Simulation summary

r2SCAN gives the (211) surface of type-I clathrate Ba4Si23 (terminated by half a plane of Si over Si and Ba2Si3) a work function φ of 3.00 eV. r2SCAN gives the (100) surface of LuCuAs2 in P4/nmm (terminated by LuCuAs2 over LuCuAs2) a work function φ of 4.20 eV. r2SCAN predicts that the (110) surface of C15 NbCr2 in Fd-3m (ending in half a plane of Cr over NbCr) has a work function φ of 4.37 eV. r2SCAN gives the (101) surface of Y4CN in Imma (terminated by N over 3 Y) a work function φ of 3.80 eV. r2SCAN predicts that the (101) surface of La2Al3Ge4 in Cmce (terminated by La over Ge) has a work function φ of 3.72 eV. r2SCAN gives the (011) surface of AsPO5 in P212121 (ending in O over O, P and 2 O) a work function φ of 8.55 eV. r2SCAN gives the (01-12) surface of Li3In2 in R-3m (ending in half a plane of Li over Li and In) a work function φ of 3.16 eV. r2SCAN gives the (001) surface of LuFe2Si2 in I4/mmm (terminated by Lu over Si) a work function φ of 2.71 eV. r2SCAN gives the (0001) surface of TaMn2 in P63/mmc (terminated by 3 Mn over Ta) a work function φ of 4.26 eV. r2SCAN predicts that the (010) surface of Zr3NiPt2ZnAl2 in Amm2 (terminated by half a plane of Al over Pt) has a work function φ of 4.50 eV. r2SCAN gives the (101) surface of In in I4/mmm (terminated by In over In) a work function φ of 3.91 eV. Experimentally, In (tetragonal, I4/mmm) has a work function of 4.12 eV. r2SCAN predicts that the (100) surface of Sc2IrPt in P4/mmm (terminated by half a plane of IrPt over 2 Sc) has a work function φ of 4.10 eV. r2SCAN gives the (10-11) surface of SrCu2Ga in R-3m (terminated by Ga over Cu) a work function φ of 4.20 eV. r2SCAN predicts that the (101) surface of BaPtSi3 in I4mm (terminated by Si over Pt) has a work function φ of 5.03 eV. r2SCAN predicts that the (101) surface of EuCo2As2 in I4/mmm (terminated by half a plane of Eu over Co) has a work function φ of 3.03 eV. r2SCAN predicts that the (001) surface of CaCo2GeSi in I4mm (terminated by Ca over Si) has a work function φ of 2.70 eV.